Computed values

Task: estimate the r2SCAN+rVV10 result for intermetallic WNiAl [Cmmm].
Answer: density of states within about 0.2 eV of the Fermi level 0.586 states/eV per atom

Task: estimate the PBEsol result for the (100) face of nickel phosphide Ni$_{8}$P [I4/mmm] (film thickness 10.9 Å).
Answer: mean distance to the nearest neighbour 2.367 Å, distance between the film's outermost nuclei 9.518 Å and shortest distance between two atoms 2.329 Å

Q: What does r2SCAN+D3(BJ) give for the point defect K$_{Ag}$ (8-fold site) in Ag$_{2}$CuAsO$_{4}$ [P1] (1 of 10 replaced)?
A: The substitution energy is -2.99 eV.

Q: What does LDA give for intermetallic TaRh [P4/mmm]?
A: The density of states within about 0.2 eV of the Fermi level is 0.752 states/eV per atom and the mean Fermi velocity is 6.211 10⁵ m/s.

Task: estimate the r²SCAN result for Mn2Pd3Ag4Au2 [C2/m].
Answer: volume 16.2 Å³ per atom

Task: estimate the HSE06 result for the (010) surface of ZrInSb2 [Amm2] (7.9 Å film) (remark: doubtful: it includes the strain energy of another functional's geometry).
Answer: surface energy 0.85 J/m²

Q: What does LDA give for Sr$_{6}$Te$_{4}$SSe [C2/m] (remark: doubtful: it includes the strain energy of another functional's geometry)?
A: The formation energy is -1.99 eV per atom.

Task: estimate the SOGGA result for Pb substituting for Sb in NiSnSb [R-3m] (1 in 8).
Answer: density of states within about 0.4 eV of the Fermi level 0.517 states/eV per atom

Q: What does r²SCAN give for the point defect In$_{Al}$ (next to 3 Ga, 2 Ge and 5 W) in tungsten gallium aluminum germanide W$_{3}$GaAl$_{3}$Ge$_{2}$ [C2] (1 of 9 replaced)?
A: The density of states within about 0.4 eV of the Fermi level is 0.320 states/eV per atom.

Task: estimate the r²SCAN result for the calcium indium antimonide Ca$_{4}$InSb [P4/mmm].
Answer: formation energy -0.74 eV per atom

Q: What does HISS+SOC give for PbGeI4 [C2/m]?
A: The calculated band gap is 2.43 eV.

Q: What does PBEsol give for intermetallic TaCo$_{2}$Ga(110) [Fm-3m] (film thickness 6.2 Å) (remark: doubtful)?
A: The largest spin moment on one atom is 0.000 μB.